Calculated properties

LDA run on Cd2Mg2SSe3 [P3m1] (remark: without LO-TO splitting) finished: top optical phonon = 359 cm⁻¹